Q: What does r²SCAN give for SmPdP (P63/mmc)?
A: The density of states within about 0.2 eV of the Fermi energy is 1.503 states/eV per atom, the spin polarization near the Fermi level is 87.46 % and the largest atomic spin magnetic moment is 5.460 μ_B.

Q: What does mBEEF give for a (010) film of Co5NiGa6 (about 12 Å thick ({110} on the underlying cubic axes))?
A: The density of states within about 0.2 eV of the Fermi energy is 0.462 states/eV per atom, the spin polarization near the Fermi level is -8.75 % and the largest atomic spin magnetic moment is 1.359 μ_B.

Q: What does PBEsol give for TiNb (110) (P4/nmm, No. 129) (thickness t = 6.9 Å)?
A: The density of states within about 0.2 eV of the Fermi energy is 1.644 states/eV per atom.

Task: estimate the HSE06 result for hexagonal HfB2 (10-11) (thickness t = 14.9 Å).
Answer: density of states within about 0.2 eV of the Fermi energy 0.143 states/eV per atom